Simulation summary

HSE06 hybrid DFT predicts that AuGeAs₂ (C2/m, monoclinic) (biaxial ε∥ = +0.75%, (010) plane) (remark: without LO-TO splitting) has a top zone-centre optical mode of 265 cm^-1.